Computed values

CuAu-ordered AlGaN$_2$, at 16 GPa; DFT-PBEsol; cell length a 3.070 Å; lattice parameter c 4.315 Å; crystal density 5.092 g/cm³; mean nearest-neighbour distance 1.864 Å; shortest bond length from Ga to its first coordination sphere 1.902 Å; largest Ga–ligand distance in the first coordination shell 1.902 Å
tetragonal InPt$_2$Ta$_2$ in I4/mmm; PET-OMAD-S (machine-learned potential); softest optical mode frequency at q = 0 (negative if unstable) 66.04 cm^-1
trigonal CdNa$_2$S$_2$ in P3m1; WC; computed VBM–CBM gap 0.9 eV
rhombohedral CuCo$_3$NbTa in R3m, +3% biaxial strain in the (0001) plane; DFT-r2SCAN; softest optical mode frequency at q = 0 (negative if unstable) -80.43 cm^-1
monoclinic K$_2$HOCl in P2$_1$/m, -1% uniaxial strain along [001]; DFT-PBEsol; static ε$_r$ 7
rhombohedral Sn$_2$Pb$_2$S$_3$Se in R$\bar{3}$m, -1.5% uniaxial strain along [0001]; DFT-PBEsol; softest optical mode frequency at q = 0 (negative if unstable) 38.25 cm^-1
orthorhombic RuTi$_3$ in Immm; DFT (LDA); DOS near E$_F$ (about ±0.2 eV) 1.144 states/eV per atom; Fermi-surface average of v$_F$ 2.631 10⁵ m/s
V9Ti2Re in Cmmm; DFT-PBEsol; DOS near E$_F$ (about ±0.4 eV) 1.459 states/eV per atom; modulus of rigidity (Hill average) 41.27 GPa; isotropic Young's modulus in the Voigt–Reuss–Hill (VRH) scheme 115.5 GPa; highest phonon frequency at q = 0 for the cell used in the calculation 275.2 cm^-1; enthalpy of mixing ΔH$_{mix}$ from the P4/mmm end members V$_3$Re and V$_3$Ti -2.382 meV per atom; polycrystalline Poisson's ratio ν (Hill average) 0.400
trigonal Ti$_3$TeO$_5$ in P31m; rVV10 (remark: doubtful); electron effective mass m* 2.55 m_0
tetragonal BiMn$_2$ in P4/nmm; DFT-PBEsol (remark: not the ground state); crystal density 10.51 g/cm³; mean nearest-neighbour distance 2.633 Å; cell length a 3.953 Å; lattice parameter c 6.451 Å; average of the 9 shortest interatomic distances from the Bi site 2.806 Å
IrAl5 in Pmmm; rev-vdW-DF2; DOS near E$_F$ (about ±0.2 eV) 0.365 states/eV per atom
tetragonal CdAu$_2$SiTe$_4$ in I$\bar{4}$2m; DFT-r2SCAN; cell length a 6.327 Å; lattice parameter c 12.35 Å; crystal density 7.019 g/cm³; mean nearest-neighbour distance 2.641 Å